First-principles data

Calculations on LaCuAl6 in P4/mmm with r2SCAN yield a size of the Cu NMR quadrupolar coupling CQ of 9.73 MHz and a highest-frequency Cu NQR line of 4.87 MHz.
With r2SCAN, we obtain for Ti2NbAuC in P4/mmm, #123 a size of the Nb NMR quadrupolar coupling CQ of 181 MHz, a highest-frequency Nb NQR line of 30.1 MHz, a zz component of the C electric-field-gradient tensor in its principal axis system of -0.45 ×10²¹ V/m² and a η of the EFG at C of 0.00.
With r2SCAN, we obtain for Au7GaGe2 in Cmmm, #65 a size of the Ge NMR quadrupolar coupling CQ of 41.7 MHz and a highest-frequency Ge NQR line of 6.95 MHz.
Calculations on Rh2CuZn in Cm with r2SCAN yield a size of the Zn NMR quadrupolar coupling CQ of 9.02 MHz and a highest-frequency Zn NQR line of 2.64 MHz.
Calculations on RuTaO4 in I4_1md, #109 with r2SCAN yield a size of the Ta NMR quadrupolar coupling CQ of 1060 MHz and a highest-frequency Ta NQR line of 222 MHz.
Calculations on BaSrCa2Te4 in P2/m with r²SCAN+rVV10 yield a size of the Sr NMR quadrupolar coupling CQ of 5.08 MHz and a highest-frequency Sr NQR line of 0.839 MHz.
With r2SCAN, we obtain for LaIrPdSn2 in P4/nmm a size of the Pd NMR quadrupolar coupling CQ of 37.5 MHz and a highest-frequency Pd NQR line of 11.3 MHz.
With r2SCAN, we obtain for Ti3V3Sn2 in R32, #155 a size of the V NMR quadrupolar coupling CQ of 1.73 MHz, a highest-frequency V NQR line of 0.359 MHz, a zz component of the Sn electric-field-gradient tensor in its principal axis system of 2.02 ×10²¹ V/m² and a η of the EFG at Sn of 0.00.
With r2SCAN, we obtain for Co2IrPd in P4/mmm, #123 a size of the Pd NMR quadrupolar coupling CQ of 48.5 MHz and a highest-frequency Pd NQR line of 14.5 MHz.
With r²SCAN+rVV10, we obtain for CsK2Cd2Cl7 in I4/mmm, #139 a size of the K NMR quadrupolar coupling CQ of 1.58 MHz, a highest-frequency K NQR line of 0.789 MHz, a zz component of the Cd electric-field-gradient tensor in its principal axis system of -2.73 ×10²¹ V/m² and a η of the EFG at Cd of 0.00.
With r2SCAN, we obtain for KBS2O8 in P4/ncc, #130 a size of the B NMR quadrupolar coupling CQ of 0.148 MHz, a highest-frequency B NQR line of 0.074 MHz, a zz component of the S electric-field-gradient tensor in its principal axis system of -6.98 ×10²¹ V/m², a η of the EFG at S of 0.79, a size of the S NMR quadrupolar coupling CQ of 11.7 MHz and a highest-frequency S NQR line of 6.44 MHz.
Calculations on InCrS3 in Cmc2_1, #36 with r²SCAN+rVV10 yield a size of the Cr NMR quadrupolar coupling CQ of 3.32 MHz and a highest-frequency Cr NQR line of 1.74 MHz.
Calculations on SrZn3Al2 in P6/mmm, #191 with r2SCAN yield a size of the Zn NMR quadrupolar coupling CQ of 4.00 MHz, a highest-frequency Zn NQR line of 1.13 MHz, a zz component of the Al electric-field-gradient tensor in its principal axis system of -1.71 ×10²¹ V/m², a η of the EFG at Al of 0.00, a size of the Al NMR quadrupolar coupling CQ of 6.06 MHz and a highest-frequency Al NQR line of 1.82 MHz.
With r2SCAN, we obtain for Zr4CuN2 in Cmcm, #63 a size of the N NMR quadrupolar coupling CQ of 0.122 MHz and a highest-frequency N NQR line of 0.121 MHz.
Calculations on Cs2LiGaAs2 in Ibam with r²SCAN+rVV10 yield a size of the Li NMR quadrupolar coupling CQ of 0.128 MHz, a highest-frequency Li NQR line of 0.065 MHz, a zz component of the Ga electric-field-gradient tensor in its principal axis system of -0.67 ×10²¹ V/m², a η of the EFG at Ga of 0.60, a size of the Ga NMR quadrupolar coupling CQ of 2.75 MHz and a highest-frequency Ga NQR line of 1.46 MHz.
Calculations on Ta2Ir2GaSb in I-42d, #122 with r2SCAN yield a size of the Ga NMR quadrupolar coupling CQ of 3.46 MHz, a highest-frequency Ga NQR line of 1.73 MHz, a zz component of the Sb electric-field-gradient tensor in its principal axis system of 1.37 ×10²¹ V/m², a η of the EFG at Sb of 0.00, a size of the Sb NMR quadrupolar coupling CQ of 18.0 MHz and a highest-frequency Sb NQR line of 5.41 MHz.